Simulation summary

Task: estimate the TPSS result for Mg6Sr2BaN6 [P-31m] (remark: doubtful: it includes the strain energy of another functional's geometry).
Answer: formation energy referenced to the P-3m1 phases of SrMg2N2 and BaMg2N2 10.20 meV/atom